* clean Pt(111) surface, C atom (in C2H5Ga; bonded to 3 H and C) of reacted GaEt3 (split into C2H5Ga (on Pt) and 2 × C2H5 (on Pt)), coverage 0.94 per nm²: r2SCAN ΔSCF on r2SCAN+rVV10 geometries (remark: its lab check passed, but had no case like this; other products may be lower; a charge-transfer final state, so the main line may lie higher) C 1s core-level binding energy (CLBE, Fermi-level reference, aligned to one measured peak) 284.48 eV
* α-cristobalite SiO2(101) with 4.9 single silanols per nm², C atom (in C7H9Mn; bonded to 2 H and 2 C) of the adsorbed product of the step O-H* + Mn(EtCp)2 → O-Mn(EtCp)* + EtCpH, coverage 0.61 per nm²: HSE06 ΔSCF on r2SCAN+rVV10 geometries (remark: its lab check passed, but had no case like this; the product may have lower forms) C 1s binding energy (referenced to the vacuum level of the adsorbate-free surface, calibrated to one measured line) 290.08 eV
* O-precovered Ru(0001) (0.25 ML, hcp sites, 2×2), C atom (bonded to H, 2 C and Mo; one of 2 alike) of intact adsorbed Mo(C6H6)2, coverage 0.99 per nm²: RPBE ΔSCF on r2SCAN+rVV10 geometries (remark: its lab check passed, but had no case like this; partly dissociated, with a bond stretched by over 18%; at best metastable, as a reacted form is lower; a bond of the surface opens) C 1s core-level binding energy (CLBE, Fermi-level reference, aligned to one measured peak) 283.89 eV
* β-Si3N4(0001) slab terminated by 6.0 OH and 6.0 NH per square nanometer of surface, C atom (bonded to 3 H and Al; one of 2 alike) of intact adsorbed AlMe2(OiPr), coverage 0.67 per nm²: r2SCAN ΔSCF on r2SCAN+rVV10 geometries (remark: its lab check passed, but had no case like this; the surface is metastable, as it has a lower form) C 1s binding energy (referenced to the vacuum level of the adsorbate-free surface, calibrated to one measured line) 288.43 eV